We ran LAK with a full core hole on r2SCAN geometries on an O atom (neighbours Zn at 2.14 Å (which has 4 O), In at 2.28 Å (6 O), In at 2.30 Å (6 O), In at 2.33 Å (6 O), In at 2.42 Å (6 O)) in a-InGaZnO4 obtained at a quenching rate of 3 K ps⁻¹ (defect-free, quenched sample 4, 1 eV broadening, energy scale calibrated to ZnO's measured peak) (remark: not checked against measurements; a learned potential made the glass) and found that its oxygen K-shell absorption cross-section σ at the spectrum's only peak is 1.45 Mb.